Computed values

| formula | space group | case | functional | remark | result |
|---|---|---|---|---|---|
| Sn₂AgPd₉ | No. 123 | neutral interstitial carbon atom, 24-atom cell, from the pure elements | r2SCAN+SOC | doubtful: it includes the strain energy of another functional's geometry | E_f 1.37 eV |
| magnesium molybdate (MgMoO₄) | No. 15 | - | PET-MAD-S 1.6+D3(BJ) (machine-learned potential) | - | lowest optical-branch frequency at the BZ center (negative for an imaginary mode) 112.0 cm-1 |
| ordered Mg₀.₂₅Zn₀.₇₅Cu | No. 123 | neutral zinc-site vacancy (site 3 of 3), 32-atom cell, from the pure elements | MACE-MPA-0 (machine-learned potential) | - | E_f 1.14 eV |
| niobium diselenide (NbSe₂) | No. 194 | sulfur incorporated on the selenium sublattice (site 2 of 2), 1 in 32 | r2SCAN+D3(BJ) | doubtful: the cells may differ in a second way, such as a distortion that only some of them made, so their differences needn't come from the stated change | average DOS within approximately ±0.4 eV of the Fermi level 0.570 states/eV per atom |